Simulation summary

At the strained cells' stresses (r²SCAN+rVV10) level, PbSb2Te4 (R-3m) (temperature: 900, carriers: electrons, doping: 19) shows a longitudinal elastic constant supplied to AMSET of 62 GPa.
At the G₀W₀@r²SCAN level, Sb3SeS3 (#2) shows a band narrowing at EF from r2SCAN to G0W0 of -8 %, a width of the occupied bands in r²SCAN-based single-shot GW of 6.29 eV and a G0W0 quasiparticle weight at the Fermi level (r2SCAN starting point) of 0.66.
At the r²SCAN with the coupling to phonons level, D019 MgCd3 (#194) shows an electronic heat capacity coefficient calculated with r2SCAN, after any correction for spin-orbit interaction of 3.62 mJ/(mol K²).
At the r2SCAN level, Ca4Ir2O9 (#12) shows a V/N of 13.1 Å³ per atom.
At the G₀W₀@r²SCAN level, A15 triniobium aluminide (start: r²SCAN) shows a G0W0 electron lifetime at 2 eV of 6.4 fs, an electron inelastic mean free path λ at 2 eV in the G0W0 approximation of 4.1 nm, a G0W0 hole lifetime at 2 eV of 4.0 fs, a G0W0 hole inelastic mean free path at 2 eV of 1.1 nm and an electron inelastic mean free path λ at 5 eV in the G0W0 approximation of 0.6 nm.
At the r2SCAN level, Fe8Co (#148) shows a V/N of 11.6 Å³ per atom.
At the anisotropic Eliashberg theory in r²SCAN level, LiAg3 (#139) shows an anisotropic Migdal–Eliashberg critical temperature Tc calculated with r²SCAN of 0.0 K.
At the r²SCAN+rVV10 level, Nb5Sb4 (#87) shows a heat of formation of -0.38 eV atom⁻¹.
According to r²SCANh, MgHgZn2S4 (#82) has a V/N of 21.7 Å³ per atom.
At the r²SCAN+rVV10 level, Ag4Au3Ga (#139) shows a net spin moment of 0.00 μB/atom.
According to r2SCAN, Tl2Te3O7 (#2) has an ε∞ (r2SCAN) of 4.70.
According to r²SCAN+rVV10, AgGa5Se4S4 (#111) has a net spin moment of 0.00 μB/atom.
At the r2SCAN level, Mn6RhPt (P4/mmm) shows a maximum local magnetic moment of 3.92 Bohr magnetons, a magnetisation μ0M of 0.73 T, a spin polarization ratio at the Fermi energy (absolute value) of 42 % and an energy of the lowest non-ferromagnetic order relative to the ferromagnetic state of -249 meV per magnetic atom. Experimentally, Mn3Rh0.5Pt0.5 (alloy) has an ordered moment of 3.5 μB (for Mn, 77 K, neutron diffraction).
According to r²SCAN+rVV10, Tl2MnCl4 (#139) has a D_calc of 5.24 g/cm³, a signed distance to the hull of all other phases (positive above) of 16 meV atom⁻¹ and a crystal binding energy relative to isolated atoms of 3.34 eV atom⁻¹.
At the r2SCAN level, CaAu2Si (Cmcm) shows a r.m.s. velocity on the Fermi surface of 7.38 10⁵ m/s, an ωp,a of 4.86 eV, a plasma frequency for light polarized along b of 5.50 eV and an ωp,c of 5.12 eV.
At the r²SCAN with the coupling to phonons level, Ti2CN (#123) shows an electronic heat capacity coefficient calculated with r2SCAN, after any correction for spin-orbit interaction of 4.38 mJ/(mol K²).
At the r²SCAN+rVV10 level, Na25Bi3O18 (#147) shows a net spin moment of 0.00 μB/atom.
According to the Boltzmann equation for a metal (r²SCAN, scaled by Ziman's formula, with PBEsol's spin-orbit correction), AgSn2Se3 (#71) has a phonon contribution to the resistivity at 77 K from Ziman's formula with the r2SCAN functional and any spin-orbit coupling (SOC) correction of 14.63 μΩ cm.
At the Boltzmann equation in r²SCAN+D4 level, Y2Te5 (Cmcm) shows a fractional contribution of intermode tunnelling to κph at T = 300 K from the phonon Boltzmann equation in r2SCAN of 9.00 % and a r2SCAN+vdW average phonon linewidth-to-frequency ratio at 300 K of 1.7 %.
At the r²SCAN+rVV10 level, HfMoTc (#63) shows a photon-energy span of the hyperbolic band of 0.00 eV, a chroma C* of 1, a L* value of 81, an a* of -1, a b* value of -1 and a minimum ħω_p over polarizations of 4.56 eV.
According to HSE06, Mg3Se2S (Cc) (remark: without LO-TO splitting) has a highest phonon wavenumber at q = 0 (without LO–TO splitting) of 330 1/cm.
At the r²SCAN, from the Fermi surface level, NiRu3 (P63/mmc) shows a mean free-carrier plasma frequency ωpl of 5.28 eV.
At the r2SCAN level, magnesium metasilicate post-perovskite shows a D_calc of 4.10 g/cm³, a signed distance to the hull of all other phases (positive above) of 246 meV atom⁻¹ and a crystal binding energy relative to isolated atoms of 5.80 eV atom⁻¹. In experiments on MgSiO3 (enstatite, Pbca), the density is 3190 kg/m³.
At the r2SCAN level, InSn2S4 (#166) shows a computed energy band gap of 0.00 eV.
At the r2SCAN level, the (311) YbNi4Cd surface (#216) shows a specific surface energy of 1.72 J m-2.
According to r2SCAN, the (30-31) HfZr2 surface (#191) has a work function Φ of 3.28 eV.
According to r2SCAN, ZrFe6Ga6 (#71) has a net spin moment of 1.07 μB/atom.
According to r²SCAN+U, CaCuMg30O32 (#123) has an incompressibility of 165 GPa.
At the Boltzmann equation in r²SCAN level, α-boron oxide (#152) shows a fractional contribution of intermode tunnelling to κph at T = 300 K from the phonon Boltzmann equation in r2SCAN of 4.23 %, a ratio of κL in the most conductive direction to that in the least conductive at 300 K (Boltzmann transport, r²SCAN) of 2.18, a minimum principal component of κph(300 K) from the BTE at the r²SCAN level of 5.11 W/m·K, a r2SCAN average phonon linewidth-to-frequency ratio at 300 K of 1.1 % and a r²SCAN-calculated mean κph at 300 K of 9.11 W/m·K. Experimentally, B2O3 (amorphous) has a thermal conductivity of 0.58 W/(m K) (300 K).
At the r2SCAN level, CdGaON (#29) shows a κL along the highest-κ direction at 300 K (r2SCAN, BTE) of 16.80 W/m·K.
According to r2SCAN, ZnSc4N3 (P63/mmc) has a transport spin polarisation Pt (negative for minority spin) of 15 %, a lowest plasma frequency ωp along any direction of 1.30 eV, an ωp (maximum over directions) of 3.51 eV, a resistivity–mean free path product of 22.5 10⁻¹⁶ Ω m², a ρλ figure of merit along the optimum axis of 16.5 10⁻¹⁶ Ω m² and a ρλ along the worst axis of 84.8 10⁻¹⁶ Ω m².
According to r2SCAN, Fe4Ni5 (I4/mmm) has an average interband ε2 from 800 to 2500 nm of 24.1, an average 700–1350 nm optical absorption per particle volume for a small spherical nanoparticle in water of 5.0 μm² per μm³ and an average 400–700 nm optical absorption per particle volume for a small spherical nanoparticle in water of 11.9 μm² per μm³.